Calculated properties

Formula; Space group; Case; Method; Remark; Result
OH-terminated amorphous InGaZnO4 (6.9 OH nm⁻²); -; "surface O atom (bonded to Ga and In, and to Al of the adsorbate; 1.2 Å below the adsorbate-free surface's top heavy atom) beside the adsorbed product of the step O-H* + AlMe3 → O-AlMe2* + CH4, coverage 0.86 per nm²"; r²SCAN ΔSCF on r²SCAN+rVV10 geometries; "its lab check passed, but had no case like this; one small patch, and a learned potential made the glass; the surface is metastable, as it has a lower form; the product may have lower forms"; "BE(O 1s) relative to E_vac of the surface prior to adsorption (single-line experimental calibration) 535.31 eV; oxygen 1s core-electron binding energy shift (ΔCEBE) from the same level in the substrate 0.76 eV; initial-state contribution to the O 1s core-level shift relative to the substrate peak 0.06 eV; final-state component of the O 1s CLS (referenced to the substrate line) 0.70 eV"
vapor-phase BH3(NH3) splitting into neutral BH3 and NH3 fragments; -; -; CCSD(T)//ωB97X-D3(BJ); not checked against measurements; BDE(0 K) 1.13 eV
electron-impact ion-pair formation from gas-phase SeF3 giving SeF2⁺ and F⁻; -; -; ωB97M-V//ωB97X-D3(BJ); not checked against measurements; thermochemical onset at 0 K 9.15 eV
zero-bias junction of FE ZrO2(001) (Pca2_1) with N-terminated TaN(111) on both sides; -; 8 cation planes thick, rock-salt TaN strained to fit the film, abrupt single-domain model, polarization counted from cubic fluorite, polarity named as it started, planes counted from the interface that the polarization points away from; r²SCAN+rVV10; "not checked against measurements; the film didn't stay uniform, so its phase and any polarization are only the starting ones; an electrode reconstructed"; "out-of-plane polar offset Δz(cation–anion) at cation plane 2 0.50 Å; out-of-plane polar offset Δz(cation–anion) at cation plane 3 0.51 Å; out-of-plane polar offset Δz(cation–anion) at cation plane 4 0.54 Å; out-of-plane polar offset Δz(cation–anion) at cation plane 5 0.54 Å; out-of-plane polar offset Δz(cation–anion) at cation plane 6 0.55 Å; out-of-plane polar offset Δz(cation–anion) at cation plane 7 0.55 Å"
decomposition of adsorbed SiF2CH3 to adsorbed CH3 and adsorbed SiF2 on the W(110) surface; -; -; harmonic transition-state theory on RPBE//rev-vdW-DF2; -; "log10 of the rate constant of the forward reaction in s⁻¹ at 200 °C 4.2; log10 of the rate constant of the forward reaction in s⁻¹ at 300 °C 5.6; log10 of the rate constant of the forward reaction in s⁻¹ at 400 °C 6.6; log10 of the reverse rate coefficient in s⁻¹ per surface site at 300 °C, for unit coverages of the reacting species 4.8"
gas-phase reaction Nb(NtBu)H(NEt2)2 → Nb(NtBu)(NEt2) + HNEt2; -; -; CCSD(T)//PBE0-D3(BJ); "not checked against measurements; the saddle lies below the separated products; the products need a change of spin"; ΔH‡ (298 K), one step 208.0 kJ/mol
gas-phase ligand exchange Pt(CH3)3Cp + AlH3 → PtH(CH3)2Cp + AlH2(CH3); -; -; r²SCAN-D4//ωB97X-D3(BJ); not checked against measurements; ΔrH(298 K) -59.8 kJ/mol
O migration toward the interior of NiSi at its Ni/Si-terminated (111) facet; -; axes b < a < c, the most weakly bound atom of an adsorbed layer of 10.4 O atoms/nm² (8 per cell), with the others left on the surface, from its most stable site on the surface to that up to 2.15 Å deep; RPBE + harmonic transition-state theory on rescaled rev-vdW-DF2 geometries and vibrations; "not checked against measurements; the layer reconstructs the surface, and other reconstructions may be lower; the saddle leads to a state with another adatom moved"; "log₁₀ rate constant (s⁻¹) at 200 °C 0.2; log₁₀ rate constant (s⁻¹) at 300 °C 2.4; log₁₀ rate constant (s⁻¹) at 400 °C 4.0"
substitutional S on the Se site in freestanding GaSe monolayer; -; -; r²SCAN+rVV10; such values missed their lab check; "(−2/0) transition level above the valence band 3.16 eV; (−2/0) transition level below the conduction band -0.57 eV; Fermi-level position of the 0/-2 charge-state transition, with the vacuum level as zero -2.92 eV"
gaseous HfF3Cl; -; name: chlorotrifluorohafnium; ωB97M-V//ωB97X-D3(BJ); -; "Cl 3p character of the vertically ionized orbital 91 %; Hf 5d character of the vertically ionized orbital 4 %; RMS radius of the orbital vacated by vertical ionization 1.3 Å"
third transition state in the aqueous cleavage of the Si-O bond of Si(OH)3-OB(OH)2 (a cluster model of borosilicate glass) by water (helped by H3PO4); -; "3 further explicit waters, etchant at 1 mol/L, associative path; at this point: Si-O breaks and H transfer"; ωB97M-V/SMD//B3LYP-D4; -; "WBI of the Si–O bond to the leaving group 0.38; IAO partial charge of the central Si 1.88 e; IAO charge on the leaving O -0.76 e"
OH-terminated anatase TiO2(001) with 4.7 terminal OH groups per nm²; -; "reaction O-H* + O-TiCl3* → (O)2TiCl2* + HCl (later ligand exchange; following O-H* + TiCl4 → O-TiCl3* + HCl; the grafted Ti is bonded to one O and one OH of the surface), 1.28 nm² cell"; RPBE//r²SCAN+rVV10; r2SCAN+rVV10 missed its lab check on barriers; "activation barrier -0.07 eV; backward barrier from the adsorbed products 0.43 eV; overall reaction barrier, maximum energy rise from any state to a subsequent state, including product desorption 0.00 eV"
O-deficient, Ca-doped monoclinic HfO2 (P21/c), 6.25% of cation sites holding Ca and 3.12% of O sites empty for charge neutrality; -; clamped to the polar phase's (001) plane at 0% biaxial strain, in its own lowest orientation, one quasi-random Hf30Ca2O62 cell; LDA; not checked against measurements; "smallest pseudocubic lattice constant 4.981 Å; pseudocubic lattice parameter bpc, with apc ≤ bpc ≤ cpc 5.190 Å; max(apc, bpc, cpc) 5.239 Å"
reaction Ru(CH3)Cp(CO)2(g) + CH3OH(g) → Ru(s) + CpH(g) + HCHO(g) + 2 CO(g) + CH4(g); -; -; optB88-vdW//rev-vdW-DF2; this method missed its lab check, putting depositions too far uphill; "electronic reaction energy ΔEr 2.05 eV; Gibbs free energy change at 200 °C for gaseous reactants and products each at 1 bar -0.24 eV; Gibbs free energy change at 300 °C for gaseous reactants and products each at 1 bar -0.66 eV; Gibbs free energy change at 400 °C for gaseous reactants and products each at 1 bar -1.07 eV"
elementary step Si3H8* + Br* → SiH3SiH2SiH2* + HBr* on TiSi(210) with Si termination (b < c < a setting); -; -; harmonic transition-state theory on RPBE//rev-vdW-DF2; "an adsorbate has partly split; a lower path, on which other bonds change too, may exist"; "common logarithm of the rate constant of the forward reaction in s⁻¹ per site, at 200 °C and unit coverages -3.0; common logarithm of the rate constant of the forward reaction in s⁻¹ per site, at 300 °C and unit coverages -0.1; common logarithm of the rate constant of the forward reaction in s⁻¹ per site, at 400 °C and unit coverages 1.9; log10 of the reverse rate coefficient in s⁻¹ per surface site at 300 °C, for unit coverages of the reacting species 7.6"
Al(CH3CH(CH2)CH3)2(Me-amd) on Al/Ni-terminated NiAl(110); -; Me-amd: N,N'-dimethylacetamidinate; rev-vdW-DF2; -; "shortest Al–Ni bond length between adsorbate and surface 2.73 Å; minimum Al(ads)-Al(surf) bond distance 2.91 Å; shortest N–Al bond length between adsorbate and surface 2.01 Å; longest intra-adsorbate Al-C bond length 2.03 Å; r_max(C–C), adsorbate-internal bonds 1.54 Å; longest intra-adsorbate C-N bond length 1.48 Å"
silicon nitride; P63/m; β-Si3N4-type structure, in tension along [2-1-10], other stresses relaxed; RPBE; -; "true stress at 1% tensile strain 3.13 GPa; true stress at 2.5% tensile strain 7.89 GPa; true stress at 5% tensile strain 15.8 GPa; true stress at 7.5% tensile strain 23.5 GPa; true stress at 10% tensile strain 30.8 GPa; true stress at 12.5% tensile strain 37.5 GPa"
bare (100)-oriented silicon surface with asymmetric dimers in a primitive (2×2) pattern; -; Si atom (bonded to F and 3 C) of intact adsorbed SiMe3F, coverage 0.85 per nm²; r²SCAN ΔSCF on r²SCAN+rVV10 geometries; "its lab check passed, but had no case like this; at best metastable, as a reacted form is lower; less sure, as electrons probably drifted into a level that the hole pulls down"; "BE(Si 2p3/2) relative to E_vac of the surface prior to adsorption (single-line experimental calibration) 107.33 eV; silicon 2p3/2 core-electron binding energy shift (ΔCEBE) from the same level in the substrate 3.09 eV; final-state component of the Si 2p3/2 CLS (referenced to the substrate line) 1.91 eV"
zincblende gallium arsenide; -; vacant As site, net spin 0 μB at charge +1 and 1 μB at charge 0; HISS; "one charge is never the lowest (negative U); from an extrapolated curve; such barriers missed their lab check, and real ones can be far lower"; "Eb,n (classical, CC diagram, q = +1 before capture) 0.01 eV; classical hole capture barrier at charge 0 from the configuration coordinate diagram 0.85 eV"
hydrated C2H2N3⁻ ion in solution; -; "singlet; ligand, in any protonation state: 1,2,3-triazole"; B3LYP-D4/C-PCM with no outer waters; -; highest harmonic frequency 3245 1/cm
lanthanum nickel silicide (LaNi2Si2); I4/mmm; r2SCAN structure; r²SCAN + SOC + Boltzmann transport with a constant mean free path; not checked against measurements; "three-axis average of the transverse orbital MR at a field-mean free path product of 100 T nm 0.88 %; three-axis average of the transverse orbital MR at a field-mean free path product of 1000 T nm 19 %; longitudinal orbital MR (three-axis average, field × mean free path = 100 T nm) 0.31 %; longitudinal orbital MR (three-axis average, field × mean free path = 1000 T nm) 6.6 %"
Ru-Al compound Ru2Al3; I4/mmm; bound Cl–vacancy pair, with the vacancy on the Al site,, the lowest of the inequivalent Al sites, Cl next to 4 Ru and 5 Al; r²SCAN; rough, from a coarse k-mesh; relaxation volume 2.6 Å^3
adsorbate-free Ir(111); -; "surface Ir atom (bonded to 9 Ir, and to N and Ta of the adsorbate; 0.2 Å above the adsorbate-free surface's top heavy atom) beside intact adsorbed Ta(NMe2)5, coverage 0.98 per nm²"; PBEsol ΔSCF on r²SCAN+rVV10 geometries; "its lab check passed, but had no case like this; partly dissociated, with a bond stretched by over 18%"; "Ir 4f7/2 core-level binding energy relative to EF (calibrated against one experimental peak) 60.67 eV; iridium 4f7/2 core-electron binding energy shift (ΔCEBE) from the same level in the substrate -0.14 eV"
Si-O bond breaking by HF2⁻ (aqueous, SiO_xN_y cluster model SiF3-OSi(NH2)3); -; 3 further explicit waters, etchant at 1 mol/L, associative path; r²SCAN-D4/SMD//B3LYP-D4; this method missed its lab check; "ΔG‡ of TS4 (Si–O bond scission) measured from the separated reactants at 25 °C -26.6 kJ/mol; G(INT4, adduct) − G(separated reactants) at 25 °C -46.4 kJ/mol; Gibbs energy of the fifth transition state relative to the separated reactants (Si-F forms, 25 °C) -30.5 kJ/mol; Gibbs energy change from the separated reactants to the fifth intermediate (adduct) at 25 °C -75.1 kJ/mol; Gibbs energy of the sixth transition state relative to the separated reactants (4 H transfers, 25 °C) -35.5 kJ/mol; Gibbs free energy change ΔG from the free reactants to the 6th intermediate (adduct) at 25 °C -46.0 kJ/mol"
the reaction MoOBr3* → MoBr3* + O* on Si-terminated Mo3Si(110); -; -; RPBE//rev-vdW-DF2; -; activation barrier relative to the adsorbed reactant 0.73 eV
sinoite (disilicon dinitride oxide); -; Al incorporated on the Si sublattice; r²SCAN; -; "number of unpaired electrons in the 0 charge state 1; number of unpaired electrons in the -1 charge state 0.0"
trinickel aluminide; Pm-3m; H interstitial, under 1 bar of H2, if no compound forms; r²SCAN; "not checked against measurements; run without spin, though r2SCAN would give the crystal moments; beyond the dilute limit, so only a formal value"; "log10 of the equilibrium concentration of dissolved H in atoms per host atom at 100 °C 2.7; log10 of the equilibrium concentration of dissolved H in atoms per host atom at 400 °C -0.3; log10 of the equilibrium concentration of dissolved H in atoms per host atom at 800 °C -1.6"
α-cristobalite SiO2(101) with a surface NH2 density of 4.9 nm⁻²; -; "band of the rock of CH2 bonded to C and N (mixed with the rock of CH3 bonded to C; rock of CH3 bonded to N; the higher in wavenumber of 2 such; one mode per cell) at the reacting site after the step N-H* + Hf(NEtMe)4 → N-Hf(NEtMe)3* + HNEtMe, 1.6 nm² cell"; rev-vdW-DF2; "such values missed their lab check in r2SCAN+rVV10; one of several forms of this termination; the product may have lower forms"; ω_harm 1129 1/cm
inward N diffusion at Al-terminated θ-CuAl2(001); -; 1.4 N atoms/nm², from its most stable site on the surface to that up to 2.15 Å deep; rev-vdW-DF2; not checked against measurements; "effective barrier for the overall process, ZPE not included 1.47 eV; ZPE correction to the activation energy -0.03 eV; rate prefactor ν at 300 °C 8.4e+12 s⁻¹"
BN; F-43m; O on N's site; DD-RSH-CAM; -; "closest oxygen–boron distance, charge state -1 1.52 Å; off-centre displacement of the O atom at charge -1 0.18 Å"
the reaction Mo(HBr)(NH2)* → Mo(NH2)* + HBr* on Mo/N-terminated β-Mo2N(001); -; -; harmonic transition-state theory on RPBE//rev-vdW-DF2; -; "log10 of the rate constant of the forward reaction in s⁻¹ at 200 °C 7.4; log10 of the rate constant of the forward reaction in s⁻¹ at 300 °C 8.3; log10 of the rate constant of the forward reaction in s⁻¹ at 400 °C 9.0; log10 of the reverse rate coefficient in s⁻¹ per surface site at 300 °C, for unit coverages of the reacting species 10.9"
Ca2Pd2Ge; Fdd2; r2SCAN structure, axes c < a < b; HSE06; -; Fermi velocity averaged over the Fermi surface 3.98 ×10⁵ m/s